Calculated properties

tetragonal Cu₂Co in I4/mmm by MACE-MPA-0 (machine-learned potential) -> elastic constant C44 94.03 GPa, Poisson's ratio (Hill average) 0.323, longitudinal speed of sound in a polycrystal 5.051 km/s, transverse speed of sound in a polycrystal 2.581 km/s, elastic Debye temperature 380.1 K
monoclinic ZnMg₃Hg₂Cd₂Se₈ in Cm by PBE -> calculated band gap 0.76 eV
trigonal ZnBeSe₂(112̄0) in P3m1, 5.8 Å film by HSE06@PBE -> ionization energy 6.64 eV
tetragonal AlTa(110) in P4/mmm, 7.9 Å film by PBE -> density of states within about 0.2 eV of the Fermi level 0.608 states/eV per atom
trigonal In₆SbAs₂P₃ in P31m by PBE+D3 (remark: doubtful: it includes the strain energy of another functional's geometry) -> formation energy -0.19 eV per atom
monoclinic GaAlIn₃As₅ in Cm by LDA (remark: doubtful: it includes the strain energy of another functional's geometry) -> energy of mixing from In3Ga2As5 and In3Al2As5 in the Imm2 structure 0.431 meV/atom
tetragonal PdCoFe(110) in I4mm, 5.8 Å film by EAM (force field) -> surface energy 1.79 J/m²
orthorhombic Ti₃Hf₃N₄O₆ in Amm2, neutral Hf antisite on the Ti site (Hf(Ti)) (next to 3 N and 3 O), 48-atom cell by HSE06 -> calculated widest gap near the Fermi level 3.237 eV, calculated gap between filled and empty levels 3.237 eV
rhombohedral Mo₃WZrHf in R3m, neutral W antisite on the Mo site (W(Mo)), 24-atom cell, from the pure elements by PBEsol -> formation energy 0.01 eV
wurtzite AlP in P63mc, (11-20) surface, 9.7 Å film by PBEsol+D3 -> electron affinity 3.92 eV
rhombohedral sodium bismuth sulfide (NaBiS₂) in R3̄m, (112̄0) surface, 4.1 Å film by optB88-vdW -> surface energy 0.49 J/m²
tetragonal lithium aluminum oxide (LiAlO₂) in P4₁2₁2, neutral Al vacancy (V(Al)), 32-atom cell by BLYP -> calculated widest gap near the Fermi level 4.425 eV, calculated gap between filled and empty levels 0.404 eV
wurtzite zinc(II) oxide(101̄0), 11.4 Å film by HSE06@PBE -> calculated band gap 2.57 eV; vs experimental value: bulk ZnO (P63mc): band gap 3.2 eV (bulk)
orthorhombic ordered CdSe₀.₅S₀.₅ in Pmn2₁ by r2SCAN -> calculated smallest direct gap 1.177 eV
monoclinic Al₂GaIn₂PAs₄ in Cm by PBE0@PBE -> calculated band gap 1.87 eV
Mo4Se5S3 in Cm, sheet, 2 layers by PBE+D3(BJ) -> hole mass (harmonic mean over directions) 1.210 m_e
cubic ZrTiBa₂O₆ in Fm3̄m, Bi-on-Zr substitution (Bi(Zr)), 1 in 4 by PBEsol (remark: doubtful) -> substitution energy 8.12 eV
HfAl3 in C2/m, Si substituting for Al (site 1 of 3), 1 in 24 by LDA -> density of states within about 0.4 eV of the Fermi level 0.281 states/eV per atom
orthorhombic ordered AgCl₀.₆Br₀.₄(100) in Immm, 7.8 Å film by PBEsol -> electron affinity 4.67 eV
tetragonal ordered CoSi₀.₅Ge₀.₅ in P4/mmm by LDA -> magnetic moment 0.31 μB per atom
trigonal magnesium silicon nitride (MgSiN₂) in P3m1, (112̄0) surface, 7.8 Å film by HSE06@PBE -> electron affinity 2.77 eV
monoclinic ordered PbSe₀.₄Te₀.₆(010) in C2/m, 6.3 Å film by SevenNet-0 (machine-learned potential) -> surface energy 0.09 J/m²
YCd2 in P6/mmm, (11-20) surface, 5.0 Å film by PET-OMat-S (machine-learned potential) -> surface energy 0.85 J/m²
InGa4P3As2 in R3m, (11-20) surface, 6.0 Å film by PBE -> ionization energy 5.13 eV